First-principles data

r2SCAN+rVV10 gives Rb2LiTaTe4 (Fddd, no. 70) an average Bader volume of Rb of 31.7 Å³, an average Bader volume of Li of 3.8 Å³, an average Bader volume of Ta of 19.0 Å³ and an average Bader volume of Te of 54.1 Å³.
r2SCAN+rVV10 gives C6H8Be2F6N4 (C2/c) an average Bader volume of Be of 1.3 Å³, an average Bader volume of C of 9.7 Å³, an average Bader volume of N of 12.1 Å³, an average Bader volume of H of 3.3 Å³ and an average Bader volume of F of 15.3 Å³.
r2SCAN+rVV10 predicts that Rb2HgPdI6 (I4/mmm, no. 139) has an average Bader volume of Rb of 33.6 Å³, an average Bader volume of Hg of 24.3 Å³, an average Bader volume of Pd of 18.2 Å³ and an average Bader volume of I of 48.3 Å³.
DFT-r2SCAN gives Ca2Cu3AgSb4 (P-4m2, no. 115) an average Bader volume of Ca of 15.4 Å³, an average Bader volume of Cu of 17.0 Å³, an average Bader volume of Ag of 21.3 Å³ and an average Bader volume of Sb of 30.2 Å³.
DFT-r2SCAN predicts that Zr2Ta3Ga4 (P21/c) has an average Bader volume of Zr of 15.5 Å³, an average Bader volume of Ta of 17.4 Å³ and an average Bader volume of Ga of 18.9 Å³.
DFT-r2SCAN predicts that GdIn3 (Pm-3m, no. 221) has an average Bader volume of Gd of 19.6 Å³ and an average Bader volume of In of 26.6 Å³.
DFT-r2SCAN predicts that Sr2PtAu (P4/mmm) has an average Bader volume of Sr of 18.5 Å³, an average Bader volume of Pt of 33.0 Å³ and an average Bader volume of Au of 34.1 Å³.
DFT-r2SCAN gives MoCrB (Pnma) an average Bader volume of Mo of 13.1 Å³, an average Bader volume of Cr of 9.4 Å³ and an average Bader volume of B of 9.5 Å³.